Simulation summary

RPBE at r2SCAN's lattice run on c-Si, pair made of nitrogen on a lattice site and an oxygen interstitial, q = -1, point group C1 finished: average distance between the defect O and its 2 neighbouring Si atoms in a supercell of 64 lattice sites sampled at a single k-point = 1.645 Å, average distance between the defect N and its 3 neighbouring Si atoms in a supercell of 64 lattice sites sampled at a single k-point = 1.821 Å